First-principles data

DFT-HSE06 predicts that the (100) surface plane of F3 Li2 Rb1 [I4/mmm] (d_slab = 3.8 Å) has a surface energy of 0.37 J/m². MACE-MPA-0 (machine-learned potential) gives the (110) surface plane of Al1 Nb2 Ru3 [P4/mmm] (d_slab = 4.4 Å) a surface energy of 1.90 J/m².